DFT results

crystal	space group	method	result	measured
β-PtO₂	Pnnm	r2SCAN+U	calculated density 11.73 g/cc	PtO2 (phase not stated): density 10200 kg/m³, or 10.2 g/cm³ (298 K)
YZr₂Te₃	C2/m	r2SCAN+rVV10	volume 25.8 Å^3/atom	-